We ran HISS on the (100) surface of Zr₃MgN₄ (#139) (slab thickness = 11.3 Å) and found that its computed band gap is 0.0 eV. We ran HSE06 on the (112̄0) surface of CuAuZr (#187) (slab thickness = 6.7 Å) and found that its density of states within about 0.2 eV of the Fermi level is 0.832 states/eV per atom. We ran BEEF-vdW on the (100) surface of PtTl₂Cl₅Br (#107) (slab thickness = 13.8 Å) and found that its electron affinity is 5.5 eV. We ran r²SCAN on a (0001) film of V2Ru (about 13 Å thick ({111} on the underlying cubic axes), with Ta for the outermost V) and found that its work function is 3.5 eV. We ran LDA on In₂Bi₂Te₅S (#6) and found that its energy of mixing from BiInS3 and BiInTe3 in the R3m structure is 11.93 meV/atom. We ran PBEsol on Au₂TbSi₂ (#139) and found that its lattice constant a is 4.239 Å and its lattice constant c is 10.07 Å. Experimentally, it has a = 4.23, c = 10.16 Å (ThCr2Si2 type, X-ray powder diffraction). When ZnSiO3 (R3m) is calculated with PBE0, the computed widest gap near the Fermi level is 4.769 eV and the computed gap between filled and empty levels is 4.769 eV. We ran r²SCAN on the (100) surface of Zn₂Cd₃S₃Te₂ (#119) (slab thickness = 8.4 Å) and found that its ionization potential is 5.4 eV.